DFT results

InFe3Ir4O14 (R-3m) by r²SCAN (remark: not the ground state; doubtful) -> E_f -1.12 eV atom⁻¹
HfZrIr4 (F-43m) by r²SCAN -> E_f -0.73 eV atom⁻¹
CaCo4Sn6 (I-42m) by PET-OMat-S (machine-learned potential) -> E_f -0.22 eV atom⁻¹
Ca2PdPtIn (C2) by r²SCAN -> E_f -0.88 eV atom⁻¹
Y6Co3PdAu2C3 (C2/m) by GGA-PBEsol -> E_f -0.60 eV atom⁻¹
RhNi4 (I4/m) by SevenNet-0 (machine-learned potential) -> E_f 0.03 eV atom⁻¹
Rh2Pt4In7Sn (Pm) by GGA-PBEsol -> E_f -0.34 eV atom⁻¹
EuHg3 (P63/mmc) by PET-OMat-S (machine-learned potential) (remark: not the ground state) -> E_f -0.43 eV atom⁻¹
Li3Al2GaS6 (Cm) by RPA@r2SCAN (remark: doubtful: it includes the strain energy of another functional's geometry) -> E_f -1.38 eV atom⁻¹
Sr2LaRh (R3m) by N12 (remark: doubtful: it includes the strain energy of another functional's geometry) -> E_f -0.18 eV atom⁻¹
Fe3Co2Ni3 (P3m1) by GGA-PBEsol -> E_f 0.03 eV atom⁻¹
YCo2Ga2 (P4/nmm) by HSE (remark: doubtful: it includes the strain energy of another functional's geometry) -> E_f -0.18 eV atom⁻¹
GaBi2 (I4/mmm) by DFT-LDA (remark: doubtful: it includes the strain energy of another functional's geometry) -> E_f 0.16 eV atom⁻¹
NiPdCu4Zn6 (I4/mmm) by DFT-LDA -> E_f -0.22 eV atom⁻¹
V3Rh5 (Amm2) by r²SCAN -> E_f -0.40 eV atom⁻¹
LuAgTe2 (P-3m1) by r2SCAN+SOC -> E_f -0.99 eV atom⁻¹
Ru3RhAl4 (P4/mmm) by HSE (remark: doubtful: it includes the strain energy of another functional's geometry) -> E_f -0.98 eV atom⁻¹
Y2TaBiO8 (I-4m2) by GGA-PBEsol -> E_f -2.57 eV atom⁻¹
Hf3Cr2N5 (I4/mmm) by r²SCAN -> E_f -1.46 eV atom⁻¹
Pd4Cu3In2 (C2/m) by optB88-vdW (remark: doubtful: it includes the strain energy of another functional's geometry) -> E_f -0.26 eV atom⁻¹
In2SnSe (I-42d) by r²SCAN -> E_f -0.31 eV atom⁻¹
TiVC (I-42d) by GGA-PBEsol -> E_f -0.59 eV atom⁻¹
BaLiBiTe3 (P21/m) by GGA-PBEsol -> E_f -0.93 eV atom⁻¹
ScNbP (Pnma) by HSE (remark: doubtful: it includes the strain energy of another functional's geometry) -> E_f -1.22 eV atom⁻¹
Ru5Ni6Co (Immm) by r²SCAN -> E_f 0.17 eV atom⁻¹
MgRhCuSn (F-43m) by BEEF-vdW (remark: doubtful: it includes the strain energy of another functional's geometry) -> E_f -0.31 eV atom⁻¹
EuCd2Sb2 (P-3m1) by r²SCAN -> E_f -0.64 eV atom⁻¹
A15 Nb3Ga (Pm-3n) by DFT-LDA (remark: doubtful: it includes the strain energy of another functional's geometry) -> E_f -0.19 eV atom⁻¹
C14 Laves phase ZrRe2 by r²SCAN -> E_f -0.43 eV atom⁻¹
UCu2P2 (P-3m1) by DFT-LDA (remark: doubtful: it includes the strain energy of another functional's geometry) -> E_f -0.49 eV atom⁻¹
BaScSi (P4/nmm) by HSE (remark: doubtful: it includes the strain energy of another functional's geometry) -> E_f -0.54 eV atom⁻¹
KLi2LuSb2 (P-3m1) by r2SCAN+rVV10+SOC (remark: doubtful: it includes the strain energy of another functional's geometry) -> E_f -0.86 eV atom⁻¹